Y2NiRhO6 in #14
functional: r2SCAN+U
mean Y Bader volume: 11.9 Å³
mean Ni Bader volume: 8.3 Å³
mean Rh Bader volume: 10.7 Å³
mean O Bader volume: 11.6 Å³

Ti4AuC2P in P-6m2
functional: r²SCAN
mean interband ε″ (800–2500 nm): 35

Na3AgSn2O6 in #12
functional: r²SCAN
calculated energy band gap: 1.27 eV

Ta4VMo3 in #47
functional: r²SCAN
logarithmic volume derivative of the magnetic moment: 3.57
hydrostatic bulk modulus: 211 GPa

Mg2Ag2Au3 in #12
functional: r²SCAN
Vzz at the Mg nucleus: 0.28 ×10²¹ V/m²
quadrupole asymmetry parameter for magnesium: 0.39
modulus of the magnesium nuclear quadrupole coupling e²Qq/h: 1.33 MHz
highest nuclear quadrupole resonance frequency of magnesium: 0.387 MHz
Vzz at the Ag nucleus: 3.77 ×10²¹ V/m²
quadrupole asymmetry parameter for silver: 0.21

LaMgCuSi2 in I-4m2
functional: r²SCAN
ωp: 3.06 eV
root-mean-square Fermi velocity: 4.93 ×10⁵ m/s
bulk resistivity × electron mean free path: 28.4 ×10⁻¹⁶ Ω m²
smallest principal plasma frequency: 2.97 eV
highest plasma frequency ωp in any direction: 3.11 eV
ρλ product along the best axis: 26.2 ×10⁻¹⁶ Ω m²

Nb2Co3Ge in #194
functional: r²SCAN
magnetization M: 1.06 μB/atom

URhGeO in #129
functional: r²SCAN
μ0M: 0.45 T
Fermi-level spin polarization: 69 %

Lu3TaO7 in Pnma
functional: r2SCAN shifted to the HSE06 gap
zero-frequency electronic refractive index: 2.02
ε_inf: 4.10
index of refraction n for 589 nm light: 2.06
optical anisotropy Δn in the long-wavelength limit: 0.050
birefringence at 589 nm: 0.056
Vd: 42

L10 NiCu in P4/mmm
functional: r²SCAN
bare conduction-electron plasma energy Ep: 6.39 eV
minimum unscreened plasma energy over polarizations: 6.13 eV
lowest plasmon frequency: 4.84 eV
transparency bandwidth above the plasmon resonance: 0.00 eV
plasmonic figure of merit −ε′/ε″ at 633 nm: 0.41
opaque-surface solar absorptance α_sol: 32 %

Ag2Au9Ge in P4/mmm
functional: r²SCAN
Vzz at the Ag nucleus: 0.40 ×10²¹ V/m²
quadrupole asymmetry parameter for silver: 0.00
Vzz at the Ge nucleus: 1.72 ×10²¹ V/m²
quadrupole asymmetry parameter for germanium: 0.00
modulus of the germanium nuclear quadrupole coupling e²Qq/h: 8.13 MHz
highest nuclear quadrupole resonance frequency of germanium: 1.35 MHz

Cu3Zn4 in #176
functional: r²SCAN
DOS at the Fermi level: 0.26 per eV per atom

V2MnNiIr2Al2 in #115
functional: r²SCAN
average spin moment ms per V site including the moments it induces: 1.39 μ_B
average spin moment ms per Mn site including the moments it induces: 2.65 μ_B

Ba5Zn2(BO3)4F2 in C2/c
functional: r²SCAN
effective mass of electrons: 0.61 m₀

NiC4O4·4H2O in C2/c
functional: r2SCAN+U+rVV10
magnetization M: 0.00 μB/atom

PdPt12Zn3 in P4/mmm
functional: r²SCAN
imaginary part of the interband dielectric function at 3 eV: 13
imaginary part of the interband dielectric function at 5 eV: 4.7

AgSeF6 in #149
functional: r²SCAN
remark: metallic, and in good metals electrons carry most of the heat
B/G: 4.16
P-wave velocity VP: 3.12 km s⁻¹
transverse acoustic velocity: 1.33 km s⁻¹
average elastic wave velocity vm: 1.50 km s⁻¹
Debye temperature: 183 K
amorphous limit of the lattice thermal conductivity: 0.53 W/m-K

Na4MnCl6F in I-4m2
functional: r2SCAN+U+rVV10
effective mass of holes in the a–b plane: 28 m₀

Sr3Au2Al7 in R-3m
functional: r²SCAN
imaginary part of the interband dielectric function at 3 eV: 12
imaginary part of the interband dielectric function at 5 eV: 4.3

TlHgFeF6 in P-31c
functional: r2SCAN+U
formation energy per atom: -2.13 eV/atom

LaPmO2Cl2 in #99
functional: r2SCAN shifted to the HSE06 gap
remark: 4f levels left out
absorption threshold for vertical transitions at α = 1 μm⁻¹: 6.72 eV
calculated excess of the optical onset over the energy gap: 0.87 eV
absorption threshold for vertical transitions at α = 10 μm⁻¹: 6.83 eV
linear absorption coefficient (direct transitions, 589 nm): 0.00 per μm
maximum theoretical PV efficiency for a 0.5-micrometer-thick absorber (direct absorption only): 0.0 %

SnSbP in C2/m
functional: HSE06
calculated energy band gap: 0.00 eV

Rb3Mg2SnCl9 in P-3m1
functional: r2SCAN+rVV10
formation energy per atom: -2.07 eV/atom

LiUI4Cl2 in #5
functional: r2SCAN+rVV10
maximum local spin magnetic moment μ_spin within a sphere: 1.27 μ_B